Computed values

When triclinic C16H14N2O5 in P-1, No. 2 is calculated with r2SCAN+rVV10 shifted to the HSE06 gap, the direct optical absorption coefficient α at λ = 589 nm is 44 per μm.

We ran r2SCAN shifted to the HSE06 gap on trigonal AcMgOsO6 in P312, No. 149 and found that its direct optical absorption coefficient α at λ = 589 nm is 5.4 per μm.